trigonal Br7ClNb3 (P3m1, trigonal) / r2SCAN+rVV10 / magnetic moment per atom: 0.00 Bohr magnetons per atom
hexagonal GaZr2 (P-62m, hexagonal) / r²SCAN / magnetic moment per atom: 0.00 Bohr magnetons per atom
KPaVO4 (Imma) / r2SCAN+U / magnetic moment per atom: 0.00 Bohr magnetons per atom
monoclinic Cs2Cu3F12Sn (P2_1/c, monoclinic) / r²SCAN / magnetic moment per atom: 0.00 Bohr magnetons per atom
monoclinic Ca3Li4Mn2N6 (C2/m, monoclinic) / r²SCAN / magnetic moment per atom: 0.00 Bohr magnetons per atom
K3CrPu3S8 (R-3m) / r2SCAN+rVV10 / magnetic moment per atom: 1.13 Bohr magnetons per atom
K2NaMnO4 (Fddd) / r2SCAN+U / magnetic moment per atom: 0.00 Bohr magnetons per atom
orthorhombic AgPaRbSe3 (Cmcm, orthorhombic) / r2SCAN+rVV10 / magnetic moment per atom: 0.00 Bohr magnetons per atom